formula & symmetry & functional & result & lab value \\
\hline
Rb4OBr2 & I4/mmm, no. 139 & r2SCAN+rVV10 & shear modulus 7 GPa; modulus of elasticity in tension 19 GPa & - \\
Li2GeO3 & Imm2, no. 44 & r²SCAN & calculated density 3.57 g/cc; decomposition energy ΔEd (compound minus competing phases) 48 meV atom⁻¹; atomisation energy per atom 4.68 eV/atom & Li2GeO3 (orthorhombic, Cmc21): density = 3.53 g/cm³ \\
SeO2 & P21/m, no. 11 & r2SCAN+rVV10 & net magnetization 0.02 Bohr magnetons per atom & - \\
YPdBC & P4/nmm, no. 129 & r2SCAN+rVV10 & volume per atom 13.5 Å³ per atom & - \\
CsCr(CO3)2 & R-3, no. 148 & r2SCAN+U & volume per atom 13.8 Å³ per atom & - \\
CaHgSn & P63mc, no. 186 & GGA-PBE & formation energy -0.53 eV/atom & - \\
Li2Hf2As3 & R-3m & r²SCAN & formation energy -1.02 eV/atom & - \\
U3Sb4 & I-43d, no. 220 & r²SCAN & net magnetization 0.34 Bohr magnetons per atom & saturation moment per atom = 0.686 μB (Th3P4 type) \\
CsCrCl3 & P21/c, no. 14 & r2SCAN+rVV10 & max. atomic moment 3.38 Bohr magnetons; magnetisation μ0M 0.00 T; energy change from FM to the most stable non-FM ordering -6 meV per magnetic atom & CsCrCl3 (phase not stated): ordered moment = 3.2 μB (for Cr, neutron diffraction) \\
Tl4SBr2 & P4mm & r2SCAN+rVV10 & formation energy -0.61 eV/atom & - \\
Li2EuRh2 & I4/mmm, no. 139 & r²SCAN & formation energy -0.04 eV/atom & - \\
Li2SnSe3 & Imm2 & r²SCAN & electronic dielectric permittivity εel (r2SCAN meta-GGA) 5.30 & - \\
SrCaGe & Pnma, no. 62 & r²SCAN & formation energy -0.73 eV/atom & - \\
Ag2MnI4 & I-42m, no. 121 & r2SCAN+U+rVV10 & formation energy -0.48 eV/atom & - \\
Na2Ba2SnO5 & P-4m2, no. 115 & r²SCAN & volume per atom 16.1 Å³ per atom & - \\
Ba3CuMn2O9 & P63/mmc & r²SCAN & theoretical bandgap energy 0.00 eV & - \\
Ba2AgFeO5 & P4/mmm & r²SCAN & net magnetization 0.00 Bohr magnetons per atom & - \\
Cs2NaAl3F12 & R-3m & r²SCAN & net magnetization 0.00 Bohr magnetons per atom & - \\
KCo4Se4 & Cmmm & r²SCAN & max. atomic moment 2.12 Bohr magnetons; magnetisation μ0M 0.00 T; abs(P(EF)) 0.0 %; energy change from FM to the most stable non-FM ordering -17 meV per magnetic atom & - \\
K2SiO3 & Cmcm, no. 63 & r²SCAN & calculated density 2.59 g/cc; decomposition energy ΔEd (compound minus competing phases) 15 meV atom⁻¹; atomisation energy per atom 5.00 eV/atom & K2SiO3 (phase not stated): density = 2.27 g/cm³ \\
CsCl-type ScZn & - & GGA-PBE & calculated density 4.87 g/cc; decomposition energy ΔEd (compound minus competing phases) -71 meV atom⁻¹; atomisation energy per atom 2.99 eV/atom; N(EF) 0.99 per eV per atom & - \\
NaGaS2 & Pna21, no. 33 & GGA-PBE & formation energy -0.96 eV/atom & - \\
YZnSi & P-6m2, no. 187 & r²SCAN & theoretical bandgap energy 0.00 eV & - \\
NaAlS2 & I-42d, no. 122 & G₀W₀@r2SCAN & theoretical difference between the direct and fundamental G0W0 band gaps without excitonic effects 0.00 eV & - \\
KAgBa3Te3 & P4/mmm, no. 123 & HSE & theoretical bandgap energy 1.94 eV & - \\
Fe(OH)2 & P21, no. 4 & r2SCAN+U+rVV10 & formation energy -1.24 eV/atom & Fe(OH)2 (P-3m1): formation enthalpy = -569 kJ/mol, or -1.179 eV/atom (298 K, precipitate) \\
BaFe2P2 & I4/mmm, no. 139 & r²SCAN & formation energy -0.81 eV/atom & - \\
La2CeNiO6 & P4/mmm, no. 123 & GGA-PBE & max. atomic moment 0.72 Bohr magnetons; magnetisation μ0M 0.07 T; abs(P(EF)) 69 %; energy change from FM to the most stable non-FM ordering 0.0 meV per magnetic atom & - \\
rhombohedral BiI3 & - & G₀W₀@r2SCAN (with r2SCAN's spin-orbit coupling added) & theoretical minimum direct band gap (G0W0+SOC) 2.41 eV; lowest direct bandgap relative to the fundamental bandgap (one-shot GW with spin-orbit interaction) 0.06 eV & - \\
Rb2NiH2 & I4/mmm, no. 139 & r²SCAN & volume per atom 22.1 Å³ per atom & - \\
Li2UF8 & I4/mmm, no. 139 & r²SCAN & volume per atom 12.3 Å³ per atom & - \\
Cs2Bi4S7 & C2/m & r²SCAN & net magnetization 0.00 Bohr magnetons per atom & - \\